bare Ti(0001), C atom (in C4H10NSi; bonded to 2 H and Si, and to 3 Ti of the surface) of reacted SiMe2(NMe2)2 (split into C4H10NSi (on Ti), 2 × H (on Ti) and C2H6N (on Ti)), coverage 0.84 per nm² by r2SCAN ΔSCF on r2SCAN+rVV10 geometries (remark: its lab check passed, but had no case like this; other products may be lower) -> EB(C 1s) (EF = 0, calibrated to one experimental line) 283.69 eV